Computed values

Within RPBE//rev-vdW-DF2, the reaction chd* → cyclo[CH2CHCHCHCHCH]* + H* on Ru(0001) precovered with 1.3 dmpd per nm² (1.59 nm² cell, chd: 1,3-cyclohexadiene, dmpd: 2,4-dimethylpentadienyl) is found to have an E$_{a}$ from the adsorbed reactant of 0.28 eV.
Within LAK on r2SCAN geometries, an O atom (bonded to 1 In, 1 Ga and 2 Zn; 2.91 Å from the defect) at an O vacancy (charge +2; the missing O was bonded to 1 In, 2 Ga and 1 Zn; nearest metals In at 2.1 Å, Zn at 2.3 Å, Ga at 2.4 Å, Ga at 2.4 Å and In at 2.8 Å) in a-In–Ga–Zn–O with cation ratio In:Ga:Zn = 1:3:2 (remark: such values missed their lab check; a learned potential made the glass) is found to have a ¹⁷O NMR quadrupolar coupling parameter C_Q of 2.21 MHz.
An N atom (in C5H16NSi2; bonded to H and 2 Si, and to Co of the surface) of reacted SiMe3(NHSiMe3) (split into C5H16NSi2 (on Co) and CH3 (on Co)) on bare Co(0001) surface (adsorbate coverage of 0.68 per nm²) was studied in RPBE ΔSCF on r2SCAN+rVV10 geometries (remark: its lab check passed, but had no case like this; other products may be lower), where its N 1s BE (vs. E$_{F}$, one-point calibration to experiment) equals 397.85 eV.
A Ga atom (bonded to 6 O; to 5 O without the defect; 2.46 Å from the defect) at interstitial H (charge -1; as a hydroxyl; nearest metals Zn at 2.4 Å, Ga at 2.4 Å, Ga at 2.5 Å, Ga at 2.7 Å and In at 2.9 Å) in a-In–Ga–Zn–O with cation ratio In:Ga:Zn = 3:2:1 was studied in LAK on r2SCAN geometries (remark: such values missed their lab check; a learned potential made the glass; metals trap two of the electrons, and in HSE06 such forms are almost never as stable as charge +1; includes a lasting rearrangement of the glass), where its gallium-71 quadrupolar coupling C_Q equals 4.2 MHz.
Within RPBE//rev-vdW-DF2, AlF2I adsorbed on Al-terminated NiAl(100) (remark: the same calculation in rev-vdW-DF2 missed its lab check on binding energies) is found to have a free energy of adsorption with harmonic vibrational contributions at 200 °C and 10 Pa of -0.79 eV, a free energy of adsorption with harmonic vibrational contributions at 300 °C and 10 Pa of -0.53 eV and a free energy of adsorption with harmonic vibrational contributions at 400 °C and 10 Pa of -0.27 eV.
Within hybrid DFT (HSE06), a Hf substitutional on Al adjacent to a Sc substitutional on Al (HfAl–ScAl) in wurtzite AlN in #186 (charge -1, spin 1, about Cs symmetry, nucleus: Al with 4 N at 1.80 to 1.91 Å, 3.2 Å from the atom with the most spin, mean of 2 alike) (remark: the isotropic part lacks core polarization) is found to have a smallest-magnitude principal value of the ²⁷Al hyperfine tensor of 12.0 MHz, a principal ²⁷Al hyperfine coupling of second-largest magnitude of 12.9 MHz and a largest-magnitude principal value of the ²⁷Al hyperfine tensor of 14.8 MHz.
An As substitutional adjacent to a Se substitutional (AsSi–SeSi) in diamond cubic Si in #227 (charge 0, spin 1/2, about C3v symmetry, nucleus: Si with 4 Si at 2.36 Å, 5.81 Å from the atom with the most spin, mean of 6 alike) was studied in DD-PBE0 on HSE06 geometries (remark: probably depends on the cell's size), where its ∫(ρ↑ − ρ↓) dV over the atom's Voronoi cell equals 0.008 electrons.
Within r2SCAN ΔSCF, a hydroxyl's O at an O vacancy holding two H (charge +2) in amorphous gallium-zinc oxide (1:2 Ga:Zn) (remark: a learned potential made the glass; without the cell's charged background, about 0.2 eV higher per unit of positive charge; some sites include a lasting rearrangement of the glass) is found to have a mean O 1s core-level binding-energy shift over 7 sites (relative to the O mean in the defect-free film) of 1.56 eV, an O 1s chemical shift with respect to the average O 1s binding energy in the defect-free film, lowest of 7 sites of 0.80 eV and a maximum ΔE$_{B}$(O 1s) over 7 sites, referenced to the mean for O in the defect-free film of 2.15 eV.
An O atom (neighbours Zn at 1.95 Å (which has 4 O), Zn at 1.98 Å (4 O), In at 2.17 Å (5 O), In at 2.21 Å (6 O)) in amorphous In-Zn oxide (In:Zn = 1:1) (defect-free, quenched sample 7, 1 eV broadening, energy scale calibrated to ZnO's measured peak) was studied in r2SCAN with half a core hole (remark: not checked against measurements; a learned potential made the glass), where its O K-edge absorption cross section at the 1st of 3 peaks equals 0.96 Mb, its O K-edge XAS peak cross-section (peak 2 of 3) equals 1.13 Mb and its O K-edge absorption cross section at the 3rd of 3 peaks equals 0.74 Mb.
The reaction Al* + 3 F* + PMe3(g) → Al vacancy + AlF3(PMe3)(g) at a top Al atom (originally bonded to 6 F) on sixfold-coordinated site on the α-AlF$_{3}$ (01$\bar{1}$2) surface (1.92 nm^2 surface supercell) was studied in rev-vdW-DF2//r2SCAN+rVV10 (remark: not checked against measurements), where its overall reaction energy, normalized per atom removed equals 3.31 eV.
Within harmonic transition-state theory on r2SCAN+rVV10//rev-vdW-DF2, CCHCHCC* dissociation into CHCHCC* and C* on the Al/Co-terminated CoAl(110) surface (remark: the same calculation in rev-vdW-DF2 missed its lab check on barriers; the slab's lower magnetic state isn't used) is found to have a log10(k$_{rev}$/s⁻¹) at 300 °C, per site at unit coverages of 2.1.
Within rev-vdW-DF2, an ordered monolayer of the amine C4H11N (R-NH2 → RNH2*, R = butyl) on bare β-Ga2O3(010) (remark: this kind of calculation missed its lab check; at one density or more, includes a rearrangement of the surface) is found to have a SAM packing density with the lowest energy per adsorbate (1.46 vs 2.91 vs 4.37) of 1.46 molecules/nm².
The etch step (*CH2)Si(CH3)3 + H2O(g) → *CH3 + Si(CH3)3(OH)(g) (H2O breaking the last Si-C back bond) on hydroxylated α-cristobalite SiO$_{2}$(101) (4.9 OH/nm², single silanols) (supercell cross-section 1.63 nm²) was studied in HSE06-D3(BJ)//r2SCAN+rVV10 (remark: not checked against measurements), where its initial-state adsorption energy E$_{ad}$ (negative for binding) equals -0.62 eV, its E(separated products) − E(separated reactants) equals -0.61 eV, its energy of the adsorbed products relative to the separated reactants equals -1.29 eV and its desorption energy E$_{des}$ of the volatile product equals 0.67 eV.
Within harmonic transition-state theory on RPBE//rev-vdW-DF2, cleavage of SiH$_{2}$Cl$_{2}$* into SiH$_{2}$Cl* + Cl* on a TaSi$_{2}$(10$\bar{1}$2) slab terminated by Si and pre-covered by 7.9 CH$_{3}$O per nm² (cell cross-section 1.53 nm^2) (remark: the layer has a lower arrangement that the search missed; the saddle has no imaginary mode on a rigid slab; the surface itself rearranges; counts from the reactant's rearranged layer; the top may be too high, as its layer is in a higher form than the reactant's; the search may have missed a lower arrangement of the layer; may include a further rebuilding of the surface; a lower path, on which other bonds change too, may exist; the barrier may be too low, as DFT didn't follow the whole path) is found to have a log10 of the unblocked reaction probability per gas-surface encounter at 300 °C (no blocking by the layer) of -26.7.
A Ta substitutional on Ba (TaBa) in rhombohedral BaO$_{3}$Ti was studied in r2SCAN with HSE06 band edges + a polaron self-interaction correction (remark: such peaks were too low in GaN), where its peak photon energy emitted if hole capture by the +2 charge state is radiative equals 2.95 eV.
Within hybrid DFT (HSE06), an O atom (bonded to 1 H at 0.97 Å, 2 In at 2.14 to 2.20 Å and 1 Zn at 2.21 Å; bonded to the added H; 0.6 Å into the amorphous InGaZnO4 from the interface) at a Ga vacancy with added H (charge -2; 1.1 Å into the amorphous InGaZnO4 from the interface) in a stack of a-SiO$_{2}$ on a-InGaZnO$_{4}$ (model 2) (remark: one small model of the interface; includes a wider rearrangement of the stack; atoms move off their sites) is found to have a net charge on O from ground-state IAO population analysis of -0.84 e.